First-principles data

Q: What does HSE06@PBE give for Pb4SnTe5 [C2/m]?
A: The calculated widest gap near the Fermi level is 0.716 eV and the calculated gap between filled and empty levels is 0.716 eV.
As measured, Pb0.8Sn0.2Te (alloy, Fm-3m) has a band gap of 0.21 eV (300 K, p-type, electrolyte contact, near-surface region, capacitance-voltage extrapolation).

Task: estimate the DFT-LDA result for a Mg substitutional on Cu in hexagonal CuCaP [P6_3/mmc, no. 194] (1 out of 8) (remark: doubtful).
Answer: density of states within about 0.4 eV of the Fermi level 0.222 states/eV per atom